Calculated properties

r2SCAN ΔSCF predicts that an In atom (neighbours O at 2.16, 2.18, 2.19, 2.25, 2.29 and 2.46 Å; H at 2.11 Å; nearest metal In at 3.15 Å; 2.11 Å from the defect) at interstitial H (charge -1; as H on metal; nearest metals In at 2.1 Å, In at 2.2 Å, In at 2.4 Å, In at 2.5 Å and In at 3.2 Å) in amorphous-phase In₂O₃ (remark: not checked against measurements; a learned potential made the glass; usually not the lowest form at this charge; includes a lasting rearrangement of the glass; without the cell's charged background, about 0.2 eV higher per unit of positive charge) has an In 3d core-level binding energy shift relative to the In average in the defect-free film of 0.17 eV.

LAK ΔSCF on r2SCAN geometries predicts that an In atom (with a share of the trapped electrons; neighbours O at 2.08, 2.11, 2.50 and 2.56 Å; nearest metal In at 2.97 Å; 1.64 Å from the defect) at an O vacancy (charge 0; the missing O was bonded to 4 In; nearest metals In at 1.6 Å, In at 2.2 Å, In at 2.2 Å, In at 2.6 Å and In at 3.6 Å) in amorphous In-Ga-O with In:Ga = 2:1 (remark: not checked against measurements; a learned potential made the glass) has an In 3d core-level binding energy shift relative to the In average in the defect-free film of -0.25 eV.

PBEsol ΔSCF on HSE06 geometries predicts that an In atom (bonded to 6 O at 2.01 to 2.48 Å; 1.6 Å from the defect's centre; 2.5 Å into the amorphous InGaZnO4 from the interface) at a Ga vacancy with added H (charge 0; 1.3 Å into the amorphous InGaZnO4 from the interface) in a stack of amorphous SiO2 on amorphous InGaZnO4 (model 2) (remark: atoms' shifts narrowly missed their lab check; one small model of the interface; includes a wider rearrangement of the stack; atoms move off their sites) has an indium 3d binding energy minus its average over the interior of the amorphous InGaZnO₄ lacking the defect of 0.23 eV, an initial-state contribution to the In 3d core-level shift relative to the mean line position inside defect-free amorphous InGaZnO₄ of 0.19 eV and an In 3d binding energy shift arising from final-state effects, relative to the average line inside the amorphous InGaZnO₄ in the absence of the defect of 0.04 eV.